Formula, Symmetry, Case, Method, Result
InAl3P4, Pc, "neutral P vacancy (site 3 of 4), 32-atom cell", DFT (r2SCAN), total magnetization of the cell 1 μ_B; maximum local spin moment 0.086 μ_B
trigonal AlAsSiS, P3m1, "two-dimensional structure, 1 layer", HSEsol, calculated energy band gap 2.38 eV